Q: What does PET-OMat-S (machine-learned potential) give for HfNbN2 in P-6m2, hexagonal?
A: The E_form is -1.42 eV/atom.

Task: estimate the DFT-LDA result for KTlTeCl6 in P4/nmm.
Answer: E_form -1.19 eV/atom

Q: What does PET-OMat-S (machine-learned potential) give for PbMgSSe in R3m, rhombohedral?
A: The E_form is -0.85 eV/atom.

Q: What does PET-OMat-S (machine-learned potential) give for InGa4As2Sb3 in R3m, rhombohedral?
A: The E_form is -0.18 eV/atom.

Q: What does DFT (PBE) give for ordered Na0.75Li0.25Br in P-43m, cubic?
A: The E_form is -1.60 eV/atom.

Task: estimate the PBEsol+D3(BJ) result for ordered InAs0.25Sb0.75 in P-4m2, tetragonal (remark: doubtful: it includes the strain energy of another functional's geometry).
Answer: E_form -0.02 eV/atom

Q: What does DFT (PBEsol) give for AuIn5Se8 in F-43m, cubic?
A: The E_form is -0.44 eV/atom.

Task: estimate the r2SCAN meta-GGA result for TaNb2N3 in P-6m2, hexagonal.
Answer: E_form -1.34 eV/atom